Task: estimate the PBEsol result for Fe substituting for Ni (site 1 of 2) in PtNi2Cu4 in R3m (12.5% Fe).
Answer: unit-cell edge length a 2.581 Å, c-axis lattice parameter 43.08 Å, average distance from the dopant site to its 12 nearest neighbors 2.538 Å and atomic volume change ΔΩ/Ω0 0.482 %

Task: estimate the r²SCAN result for magnesium at the tin position in SnGeSi₁₀ in P3m1, trigonal (1 in every 4 substituted).
Answer: unit-cell edge length a 3.898 Å, c-axis lattice parameter 19.46 Å, average distance from the dopant site to its 4 nearest neighbors 2.555 Å and atomic volume change ΔΩ/Ω0 -0.433 %